Within r2SCAN meta-GGA, Be3P4O13 (P1) is found to have an enthalpy of formation of -2.54 eV atom⁻¹.

Within r2SCAN meta-GGA, CoHBO3 (Cc) is found to have an enthalpy of formation of -1.71 eV atom⁻¹.

PO2Cl3 (Pc) was studied in r2SCAN+D4, where its enthalpy of formation equals -1.06 eV atom⁻¹.

Within r2SCAN meta-GGA, FeSc2Si2 (C2/m) is found to have an enthalpy of formation of -0.72 eV atom⁻¹.

Au2Rb3I (P-3m1) was studied in r2SCAN+rVV10, where its enthalpy of formation equals -0.66 eV atom⁻¹.

Zn2CaGe2 (I4/mmm) was studied in r2SCAN+rVV10, where its enthalpy of formation equals -0.38 eV atom⁻¹.

Within GGA-PBE, Lu(CN2)Cl (Fmmm) is found to have an enthalpy of formation of -1.16 eV atom⁻¹.

AlInPoTe4 (I-4) was studied in r2SCAN+rVV10, where its enthalpy of formation equals -0.37 eV atom⁻¹.

Ir2NaB2 (Fddd) was studied in r2SCAN meta-GGA, where its enthalpy of formation equals -0.40 eV atom⁻¹.

Within r2SCAN+rVV10, WF3 (P63/mcm) is found to have an enthalpy of formation of -2.05 eV atom⁻¹.

V2CoBaNa2O8 (P-3) was studied in r2SCAN+U, where its enthalpy of formation equals -2.45 eV atom⁻¹.

Ba4ScWReO12 (R3m) was studied in r2SCAN meta-GGA, where its enthalpy of formation equals -2.95 eV atom⁻¹.

Cr2CuTe4 (Fd-3m) was studied in r2SCAN+rVV10, where its enthalpy of formation equals -0.39 eV atom⁻¹.

Within GGA-PBE, TiRh2 (P6422) is found to have an enthalpy of formation of -0.52 eV atom⁻¹.

Within r2SCAN+U, CrP2O6 (C2/m) is found to have an enthalpy of formation of -2.29 eV atom⁻¹.

IrOs2Hf3Ge3 (Ima2) was studied in r2SCAN meta-GGA, where its enthalpy of formation equals -0.75 eV atom⁻¹.

SnAl4Pt2Sr (P4mm) was studied in GGA-PBE, where its enthalpy of formation equals -0.77 eV atom⁻¹.

Lu2Tl (P63/mmc) was studied in r2SCAN meta-GGA, where its enthalpy of formation equals -0.29 eV atom⁻¹.

cubic double perovskite UZnBa2O6 was studied in r2SCAN+U, where its enthalpy of formation equals -3.02 eV atom⁻¹.

Within r2SCAN meta-GGA, Zn3CuLuTe5 (P3m1) is found to have an enthalpy of formation of -0.72 eV atom⁻¹.

CsRu2O5F (I41md) was studied in r2SCAN meta-GGA, where its enthalpy of formation equals -1.48 eV atom⁻¹.

Within GGA-PBE, AlCsSeI2 (Pnma) is found to have an enthalpy of formation of -1.11 eV atom⁻¹.

Within r2SCANh, PdK2F4 (C2/m) is found to have an enthalpy of formation of -2.43 eV atom⁻¹.

Within r2SCAN meta-GGA, YPd3Si2 (Imma) is found to have an enthalpy of formation of -0.83 eV atom⁻¹.

SnTi2MgO6 (R-3) was studied in r2SCAN meta-GGA, where its enthalpy of formation equals -2.88 eV atom⁻¹.

Measurements on BP (F-43m) find a formation enthalpy of -27.6 kcal/mol (cubic, 298 K). c-BP was studied in GGA-PBE, where its enthalpy of formation equals -0.43 eV atom⁻¹.

Within r2SCAN+U, FeKCs2F6 (P4/mmm) is found to have an enthalpy of formation of -2.87 eV atom⁻¹.

Within r2SCAN+rVV10, BaO2·2H2O (Cmm2) is found to have an enthalpy of formation of -1.38 eV atom⁻¹.

GaRbBr4 (Pnma) was studied in HSEsol, where its enthalpy of formation equals -1.34 eV atom⁻¹.

Within GGA-PBE, Os3Sn3Si4 (Im-3m) is found to have an enthalpy of formation of -0.11 eV atom⁻¹.

Ta2O4TeI (Pm) was studied in r2SCAN meta-GGA, where its enthalpy of formation equals -2.27 eV atom⁻¹.

Experimentally, As2S3 (orpiment, P21/c) has a formation enthalpy of -91.6 kJ/mol (298.15 K). Within r2SCAN+D4, As2S3 (C2) is found to have an enthalpy of formation of -0.16 eV atom⁻¹.